When barium metatantalate in Pbam, no. 55 (carriers: electrons) is calculated with HSE06 without spin-orbit coupling, at 300 K, the electron density-of-states effective mass (HSE06 without spin-orbit coupling) is 2.10 m0.